Simulation summary

gaseous AlH(NCO) (name: hydrido(isocyanato)aluminium) was studied in B2GP-PLYP-D3(BJ)//ωB97X-D3(BJ) (remark: not checked against measurements), where its vertical ionization energy equals 8.16 eV, its adiabatic ionization energy equals 7.26 eV, its vertical electron affinity equals 1.11 eV, its adiabatic electron affinity equals 1.53 eV and its anion vertical detachment energy equals 1.90 eV.